First-principles data

amorphous InGaZnO4, O atom (bonded to 1 In, 1 Ga and 2 Zn; 2.78 Å from the defect) at an O vacancy holding one H (charge -1; as H on metal; the missing O was bonded to 2 In and 2 Zn; nearest metals Zn at 1.6 Å, Zn at 2.2 Å, In at 2.3 Å, In at 2.6 Å and Zn at 3.1 Å)
functional: r2SCAN
remark: not checked against measurements; a learned potential made the glass; it may ionize in a larger cell; metals trap two of the electrons, and in HSE06 such forms are almost never as stable as charge +1; includes a lasting rearrangement of the glass; without the cell's charged background, about 0.2 eV higher per unit of positive charge; with the core hole its sign may differ
initial-state O 1s binding-energy shift (relative to its element's mean in the defect-free film): 0.08 eV
initial-state O 1s binding-energy shift (relative to the same atom without the defect): -0.11 eV

amorphous In2O3, O atom (bonded to 4 In; 2.93 Å from the defect) at interstitial H (charge +1; as a hydroxyl; nearest metals In at 2.6 Å, In at 2.6 Å, In at 2.6 Å, In at 3.1 Å and In at 3.5 Å)
functional: r2SCAN
remark: not checked against measurements; a learned potential made the glass; without the cell's charged background, about 0.2 eV higher per unit of positive charge; with the core hole its sign may differ
initial-state O 1s binding-energy shift (relative to its element's mean in the defect-free film): 0.16 eV
initial-state O 1s binding-energy shift (relative to the same atom without the defect): 0.27 eV